DFT results

crystal	space group	case	theory	remark	result
C₄NTi₅	R3̄m, rhombohedral	substitutional Cl impurity at the C site (site 2 of 2), 1 in 16	DFT-r2SCAN	-	substitutional energy 1.20 eV
calcium magnesium copper silicide Ca₂MgCu₄Si₃	C222, orthorhombic	substitutional Ti impurity at the Ca site, 1 in 6	DFT-HSE06	-	substitutional energy 1.04 eV
Ni3Zn3Ga	R-3m	-	SCAN	-	electronic density of states near the Fermi level (within about 0.4 eV) 0.409 states/eV per atom
Ga7AlSe5S3	P3m1	In substituting for Ga (site 4 of 7), 1 in 21	DFT (LDA)	doubtful: it includes the strain energy of another functional's geometry	substitutional energy 0.21 eV